TiNiZnIn (F-43m) / SCAN / electronic density of states near the Fermi level (within about 0.2 eV): 0.482 states/eV per atom / mean carrier speed at the Fermi energy: 4.245 10⁵ m/s
TlKF2 (R-3m) / CAM-B3LYP / calculated energy band gap: 7.6 eV
SnSi7 (P3m1), +1.2% biaxial strain in the (0001) plane / DFT (PBEsol) / average volume per atom: 22 Å³ per atom
Ta2Mo3 (I4/mmm) / HSE06 hybrid DFT / lowest q = 0 optical phonon frequency ν_opt (minus sign if imaginary): 84.06 cm⁻¹
Al7P4As3 (No. 146) / DFT (PBEsol) / shear sound speed (polycrystalline): 3.801 km/s / Debye temperature from elastic constants: 453.6 K
NiAgTe (No. 216), lattice parameters set to NiCuTe values / DFT (PBEsol) / electronic density of states near the Fermi level (within about 0.2 eV): 0.459 states/eV per atom / mean carrier speed at the Fermi energy: 6.765 10⁵ m/s / maximum local spin moment: 0.000 μB / intraband plasma frequency ωp (isotropic average): 5.958 eV / (ρλ)_avg over directions: 9.807 10⁻¹⁶ Ω m²
TiHf2Nb3C3 (No. 146) / r2SCAN meta-GGA / ΔEf: -0.7 eV/atom
FeNiPt8 (P2/m) / EAM (force field) / bulk modulus K: 251 GPa
Mg2ScIn (No. 123) / DFT-LDA / lowest q = 0 optical phonon frequency ν_opt (minus sign if imaginary): 145.5 cm⁻¹
TiTaAl6 (P4/mmm) / vdW-DF-cx (remark: doubtful: it includes the strain energy of another functional's geometry) / ΔEf: -0.4 eV/atom
MgYSiGe2 (No. 156) / DFT (PBEsol) / bulk modulus K: 68 GPa
MgZnGe2As4 (No. 82) / DFT (PBEsol) / Debye temperature from elastic constants: 295.6 K